Computed values

When a 2D sheet of iron oxychloride (No. 59) (3 layers) is calculated with optB88-vdW (remark: not the ground state), the calculated band gap is 0.00 eV. When bulk FeOCl (Pmmn) is measured, the band gap is 1.9 eV.